CoRu5 (space group P-6m2)
functional: r2SCAN
spin-spiral stabilization energy relative to the most stable collinear configuration: 0.0 meV per magnetic atom
spin-spiral rotation angle per unit length: 0 ° per nm
deviation from collinearity of the nearest mutually rotated spins in the spin spiral: 0.00 °

Cs$_{20}$P$_{6}$SI$_{14}$ (space group P-3, #147)
functional: HSE06
theoretical direct band gap: 1.42 eV

Mn$_{2}$Co$_{3}$ (space group R-3m, #166)
functional: r2SCAN
density: 7.92 g cm⁻³
E$_{hull}$ (compound itself excluded from the hull): 134 meV/atom
atomisation energy per atom: 4.16 eV atom⁻¹
electronic DOS g(E$_{F}$): 0.56 per eV per atom

Fe$_{2}$CrO$_{6}$ (space group R3m, #160)
functional: r²SCAN+U
E$_{f}$: -1.6 eV atom⁻¹

CdI2-type SiS$_{2}$
functional: diffusion Monte Carlo on cohesion (with LDA's fixed nodes, against r²SCAN+rVV10)
change in cohesive energy on going from DFT to diffusion QMC: -0.22 eV atom⁻¹

AgMg2F6 (space group P42/mnm)
functional: r2SCAN
density: 4.15 g cm⁻³
E$_{hull}$ (compound itself excluded from the hull): 52 meV/atom
atomisation energy per atom: 4.23 eV atom⁻¹

MnAl$_{2}$O$_{5}$ (space group Cmcm, #63)
functional: HSE06
net magnetization: 0.0 μB/atom

Fe3Rh2 (space group R-3m)
functional: r2SCAN
E$_{f}$: -0.2 eV atom⁻¹

FeRu (space group Pm-3m, #221), (221) slab
functional: r2SCAN
electron work function: 4.4 eV

In$_{2}$SnO$_{5}$ (space group P-1, #2)
functional: r²SCAN+rVV10
E$_{f}$: -1.9 eV atom⁻¹

AlHf3N5 (space group P21/m)
functional: r2SCAN
E$_{f}$: -1.8 eV atom⁻¹

LaYCrO$_{6}$ (space group C2, #5)
functional: r2SCAN
density: 5.20 g cm⁻³
E$_{hull}$ (compound itself excluded from the hull): 5 meV/atom
atomisation energy per atom: 6.19 eV atom⁻¹

SbO$_{2}$ (space group P-6m2, #187)
functional: r2SCAN
E$_{f}$: -1.3 eV atom⁻¹
observed: Sb2O4 (phase not stated): formation enthalpy -907.5 kJ/mol (298 K)

SbAs (space group P2$_{1}$3, #198)
functional: r2SCAN
E$_{f}$: 0.0 eV atom⁻¹

CaP4 (space group P21/c)
functional: r2SCAN
volume: 23 Å3/atom

Nb$_{4}$Mn$_{6}$BeZn (space group P-3m1, #164)
functional: r2SCAN
volume: 14 Å3/atom

ZrMo$_{2}$O$_{7}$ (space group Cmmm, #65)
functional: r²SCAN+rVV10
E$_{f}$: -2.4 eV atom⁻¹

Ba2Sr3(BO3)3Cl (space group C2221)
functional: r2SCAN
incompressibility: 73 GPa

Ti5Si2O (space group C2/m)
functional: r2SCAN
volume: 14 Å3/atom

Ba$_{2}$AuAs (space group Fm-3m, #225)
functional: r2SCAN
E$_{f}$: -1.1 eV atom⁻¹

Al$_{3}$TiN$_{4}$ (space group P-43m, #215)
functional: r2SCAN
density: 3.50 g cm⁻³
E$_{hull}$ (compound itself excluded from the hull): 297 meV/atom
atomisation energy per atom: 5.74 eV atom⁻¹
electronic DOS g(E$_{F}$): 0.54 per eV per atom

Zn$_{2}$InSbN$_{4}$ (space group I-4, #82)
functional: r2SCAN
G-modulus: 66 GPa
modulus of elasticity in tension: 171 GPa

Mn$_{5}$Te$_{8}$ (space group F-43m, #216)
functional: r2SCAN
G-modulus: 13 GPa
modulus of elasticity in tension: 35 GPa

LaCCl (space group C2/m)
functional: r²SCAN+rVV10
density: 4.46 g cm⁻³
electronic DOS g(E$_{F}$): 0.341 per eV per atom

WMo$_{2}$N$_{6}$ (space group P3m1, #156)
functional: r2SCAN
E$_{f}$: -0.4 eV atom⁻¹

Ag$_{2}$Nb$_{2}$S$_{5}$ (space group Pnma, #62)
functional: r²SCAN+rVV10
density: 5.16 g cm⁻³
E$_{hull}$ (compound itself excluded from the hull): 36 meV/atom
atomisation energy per atom: 4.76 eV atom⁻¹

AuTaO$_{4}$ (space group P-1, #2)
functional: r2SCAN
net magnetization: 0.0 μB/atom

Cu$_{2}$Mg$_{2}$O$_{3}$ (space group Pm, #6)
functional: r2SCAN
E$_{f}$: -1.9 eV atom⁻¹

CsLiFeCrV$_{2}$O$_{9}$ (space group P2$_{1}$/m, #11), double counting: following, kelvin: 600
functional: PBEsol+DMFT at 600 K
DMFT magnetic-ion character of the band-edge states (lesser of the two edge values, 0 if there is no gap or a broad band defines it): 2 %

FeN (space group Cmcm, #63)
functional: r2SCAN
density: 4.95 g cm⁻³
atomisation energy per atom: 4.77 eV atom⁻¹

CuAuCrO5 (space group P21/m)
functional: r²SCAN+U
E$_{f}$: -1.0 eV atom⁻¹

Ba$_{2}$La$_{2}$NbAs$_{5}$ (space group C2, #5)
functional: r2SCAN
E$_{f}$: -1.3 eV atom⁻¹